Computed values

Q: What does HSE06-D3(BJ)//r²SCAN+rVV10 give for the reaction Hf(Me2amd)* + 3 F* → Hf vacancy + HfF3(Me2amd)(g) (Me2amd = N,N'-dimethylacetamidinate) at a top Hf atom (originally bonded to 6 F) on HfF4 in the amorphous phase (1.39 nm² supercell) (remark: not checked against measurements; one site of one small amorphous model)?
A: The desorption energy (E_des) of the etch product is 3.47 eV.

Task: estimate the RPBE//r²SCAN+rVV10 result for the reaction Al(HCOO)3* → Al vacancy + Al(HCOO)3(g) at a top Al atom (originally bonded to 3 F and 3 O) on fluorinated α-Al2O3(0001) with 10.2×10¹⁴ F/cm² (restructured surface, 1.37 nm² supercell) (remark: not checked against measurements; the starting site has a lower form; the surface has many rebuilt forms, and lower ones may exist).
Answer: desorption energy (E_des) of the etch product 2.54 eV